Calculated properties

r²SCAN gives Nb6Ni16Si7(100) surface (Fm-3m, no. 225) (terminated by 4 Si, with Nb beneath) a work function φ of 4.68 eV.
HSE06 predicts that the (100) surface of Mg2SnSe4 (Pnma) (ending in Mg over 2 Se, from the bulk band edges) has a valence band maximum below the vacuum level of 7.01 eV.
r²SCAN+rVV10 gives the (001) surface of La4Bi2S9 (Pnma) (ending in S over Bi) a displacement of surface sulfur atoms away from the middle of the slab of -0.14 Å.
r²SCAN+U predicts that gamma-cobalt(II) metavanadate(010) surface (P-1, no. 2) (terminated by 3 O, with V beneath) has a site-projected magnetic moment of the outermost Co atoms of 2.50 μB.